double perovskite Sr2NiMoO6 [I4/m] | Boltzmann equation in r2SCAN+U (remark: without scattering by spins) | κL,max/κL,min at 300 K from the r²SCAN+U phonon BTE: 1.16 | smallest eigenvalue of the κ_lat tensor (r2SCAN+U, T = 300 K): 2.43 W/mK | average lattice thermal conductivity at 300 K from the Boltzmann transport equation with r2SCAN+U: 2.56 W/mK
Li2SiSe3 [Cc], (100) slab | r2SCAN+rVV10 | surface formation energy: 0.51 J/m^2